First-principles data

- Si-decorated Σ5 (310)[001] symmetric tilt grain boundary in bcc W, solute coverage of 1.26 nm⁻²: GGA-PBEsol (remark: the same calculation in r2SCAN missed its lab check) segregation energy from its most stable site in bulk W (negative if bound) (most stable site) -0.95 eV